First-principles data

cubic TaCoNiAl (F-43m) by PET-OMat-S (machine-learned potential) -> bulk modulus B_0 196 GPa
LaFe4Al8 (I4/mmm), at 5 GPa by DFT-r2SCAN -> bulk modulus B_0 132 GPa
ZrTi3Se8 (R-3m) by r2SCAN+D3(BJ) -> bulk modulus B_0 36 GPa
rhombohedral Ni2Cu4Al (R3m) by PET-OMat-S (machine-learned potential) -> bulk modulus B_0 147 GPa